Calculated properties

| Formula | Space group | System | Functional | Remark | Total magnetization of the cell [Bohr magnetons] | max. atomic spin moment ms [Bohr magnetons] |
|---|---|---|---|---|---|---|
| B1 Mg3 N3 | P4/mmm, tetragonal | neutral B_i, supercell of 56 atoms | BEEF-vdW | - | 1 | 0.067 |
| Ba1 O6 Sc2 Zr1 | Pmn2_1, orthorhombic | La_Ba, 1 of 4 replaced | r²SCAN+rVV10 | - | 1 | 0.079 |
| Bi2 Ca1 Hf1 O6 | R3, rhombohedral | Hg_Bi (site 2 of 2), 1 of 6 replaced | DFT (PBEsol) | - | 1 | 0.181 |
| ordered Sn0.2Si0.8 | Imma, orthorhombic | neutral Si_i, supercell of 50 atoms | mBEEF | doubtful: the moment doesn't fit the electron count, so bands are partly filled on this k-mesh | 0.980 | 0.125 |
| LaTaN2O | Pmc21 | C substituting for N (6-fold site), 1 in 16 | DFT (PBEsol) | - | 1 | 0.299 |
| Al2 Ca1 O4 | P2_1/m, monoclinic | P_O (site 2 of 4), 12.5% P-doped | GAM | doubtful | 0.143 | 0.050 |
| Cl6 Hg1 Mn1 Rb2 | I4/mmm, tetragonal | Br_Cl, 1 of 18 replaced | optPBE-vdW | not the ground state | 15 | 4.319 |
| Cr1 Li1 O4 Rb1 | P6_3, hexagonal | F_O (5-fold site), 1 of 24 replaced | OFR2 | - | 1 | 0.855 |